Simulation summary

ωB97M-V//ωB97X-D3(BJ) gives the gas-phase dissociative electron attachment e⁻ + Ga(OEt) → Ga + OEt⁻ (remark: not checked against measurements) a thermodynamic threshold (T = 0 K) of 2.44 eV. r2SCAN+rVV10 gives the reaction Hf-O + H2O → Hf-OH + H-O of one molecule with one Hf-O bond in a-HfO$_{2}$ (mean over 3 typical bonds) (remark: this method missed its lab check on reaction energies; a learned potential made the glass; the search is unsure in glasses with a metal; many such bonds gave no path; at some sites the attacked bond doesn't fully break; the search may have missed a lower form; at some sites it includes a lasting rearrangement of the glass) a reaction energy relative to the gas-phase molecule and the pristine glass (negative = exothermic) of 0.56 eV. LAK on r2SCAN geometries predicts that an O atom (bonded to 1 In and 2 Ga at 1.85 to 2.14 Å) in reduced-density amorphous InGaZnO$_{4}$ (ρ = 5.24 g cm⁻³) (defect-free, quenched sample 7) (remark: such values missed their lab check; a learned potential made the glass) has a C_Q(¹⁷O) of 5.32 MHz. ωB97M-V//ωB97X-D3(BJ) predicts that gaseous Os(OH)3 (name: trihydroxoosmium) (remark: not checked against measurements) has a vertical ionization potential of 8.19 eV, an adiabatic ionization energy of 7.89 eV and an EA_vert of 0.93 eV. HSE06 on r2SCAN geometries predicts that one Cu atom dissolved in the fluorosilicate dielectric (SiOF) with 7% F (charge -1, Fermi level at mid-gap, mean over cells' lowest sites) (remark: not checked against measurements; the glass is a bond-switching model) has a solution energy referenced to the isolated Cu atom of 1.86 eV. DFT (r2SCAN) predicts that an O atom (bonded to 3 In; 3.23 Å from the defect) at an O vacancy (charge 0; the missing O was bonded to 4 In; nearest metals In at 1.6 Å, In at 1.8 Å, In at 2.4 Å, In at 2.5 Å and In at 3.7 Å) in amorphous In$_{2}$O$_{3}$ (remark: such values missed their lab check; a learned potential made the glass) has a C_Q(¹⁷O) of 5.44 MHz and an electric-field-gradient (EFG) asymmetry η of 0.64. ωB97M-V//ωB97X-D3(BJ) predicts that the gas-phase ion-pair formation e⁻ + TaO(OMe) → Ta(OMe)⁺ + O⁻ + e⁻ (remark: not checked against measurements; spin-contaminated; a ground state's spin is unsure) has a thermodynamic threshold (T = 0 K) of 13.18 eV. DLPNO-CCSD(T)/CBS//B3LYP-D4 plus ωB97M-V/SMD solvation with no outer waters and a literature proton hydration energy gives the aqueous equilibrium [WO2(H3SiO4)(OH)(H2O)2] ⇌ [WO3(H3SiO4)]⁻ + 2 H2O + H⁺ (ligand, in any protonation state: silicate) (remark: the same calculation in ωB97M-V/SMD missed its lab check; the method's mean absolute error on like measurements is 4.4 log units) an acidity constant pK_a at 25 °C of 0.9. r2SCAN-D4//PBE0-D3(BJ) predicts that the gas-phase reaction CoCp2 + H2O → CoCp(OH) + CpH (remark: not checked against measurements; the saddle lies below the separated products; a ground state's spin is unsure; the products need a change of spin; the barrier from the reactants' complex may be much higher) has a single-step enthalpy barrier at 298 K from separated reactants of 96.9 kJ/mol. transition-state theory on RPBE//r2SCAN+rVV10 gives the reaction O-Zr(C5H5)(NMe2)2* + O3 → O-Zr(NMe2)2(C5H5O3)* (oxidant's insertion; following O-H* + ZrCp(NMe2)3 → O-Zr(C5H5)(NMe2)2* + HNMe2; the grafted Zr is bonded to two O of the surface) on hydroxylated m-ZrO$_{2}$($\bar{1}$11), OH_br density = 4.5 nm⁻² (br = bridging) (1.33 nm² cell) (remark: not checked against measurements; a higher saddle may lie on the way; one determinant describes ozone poorly) a log10(rate/s⁻¹) per free site from the gas at 1 Torr, 200 °C of -3.7, a log10(rate/s⁻¹) per free site from the gas at 1 Torr, 300 °C of -2.7 and a log10(rate/s⁻¹) per free site from the gas at 1 Torr, 400 °C of -2.0. ωB97M-V/C-PCM//B3LYP-D4 gives the reaction of the NH$_{2}$O⁻ anion with Si(OH)F$_{2}$–OSiH$_{3}$ (model compound for SiO$_{2}$) that cleaves the Si–O linkage in water (3 further explicit waters, etchant at 1 mol/L, associative path) (remark: this method missed its lab check) a reactant-complex free energy at 25 °C, referenced to the free reactants of -52.8 kJ/mol, a G(TS1) − ΣG(isolated reactants) at 25 °C (Si–O bond formation and 2 H transfers) of -4.2 kJ/mol, a Gibbs energy change from the separated reactants to the first intermediate (adduct) at 25 °C of -72.0 kJ/mol, a ΔG$_{TS2}$ relative to the free reactants (Si-O bond forming, T = 25 °C) of -17.9 kJ/mol, a G(INT2, adduct) − G(separated reactants) at 25 °C of -36.4 kJ/mol and a relative Gibbs energy of TS3 (Si-O scission, 25 °C, separated reactants = 0) of 5.1 kJ/mol. PBEsol ΔSCF on r2SCAN geometries predicts that substitutional mercury in Ge (at the measured lattice, charge -2, atom: Ge with 3 Ge at 2.42 to 2.43 Å and 1 Hg at 2.50 Å, 2.5 Å from the defect) (remark: such values missed their lab check; one k-point can split like atoms by about 0.3 eV) has a Ge 2p core-level binding energy shift from the defect-free crystal of -0.85 eV. DFT (r2SCAN) gives Re on Ta's site in Ta (Im-3m) (remark: the same calculation in PBEsol missed its lab check) a V$_{rel}$ of -4.2 Å3, a slope of the defect formation energy versus biaxial strain in the (110) plane (tensile positive) of 51 meV/% and a slope of defect formation energy vs. axial tensile strain, uniaxial stress in the [100] direction of 13 meV/%. r2SCAN+rVV10 gives the etch step (*Si)SiCl3 + HCl(g) → *SiH + SiCl4(g) (HCl breaking the last Si-Si back bond; once the site has reacted with 2 HCl) on Si0.5Ge0.5(100)-(2×1), with one Cl on each dimer atom (1.22 nm² cell) (remark: this method missed its lab check on barriers; a higher saddle may lie on the way; a lower path may exist; includes the strain of a crowded layer; one random arrangement of the alloy) an intrinsic activation energy (relative to the adsorbed reactant) of 1.93 eV, an E$_{TS}$ relative to the separated reactants of 1.75 eV, a barrier for the reverse step, starting from the adsorbed products of 3.67 eV and a max_(i<j) (E$_{j}$ − E$_{i}$) along the reaction path, including desorption of 1.93 eV. harmonic transition-state theory on r2SCAN+rVV10//rev-vdW-DF2 predicts that the reaction Sc(Me-amd)* + H* → Sc* + HMe-amd* on Al/Sc-terminated Al3Sc(111) (HMe-amd: N,N'-dimethylacetamidine, Me-amd: N,N'-dimethylacetamidinate) (remark: the same calculation in rev-vdW-DF2 missed its lab check on barriers; the saddle is only one stage's, and another may be higher; the barrier may be too low, as DFT didn't follow the whole path; DFT didn't follow the whole path) has a lg(k$_{f}$/s⁻¹) at 200 °C, site-normalised, unit coverages of -18.0, a lg(k$_{f}$/s⁻¹) at 300 °C, site-normalised, unit coverages of -12.9, a lg(k$_{f}$/s⁻¹) at 400 °C, site-normalised, unit coverages of -9.3 and a common logarithm of the rate constant of the back reaction in s⁻¹ per site, at 300 °C and unit coverages of 5.6. RPBE//rev-vdW-DF2 gives TiCp adsorbed on N/Ti-terminated TiN(100) (remark: the same calculation in rev-vdW-DF2 missed its lab check) a formation energy relative to Ti(s), CH$_{4}$(g) and H$_{2}$(g) of 6.37 eV.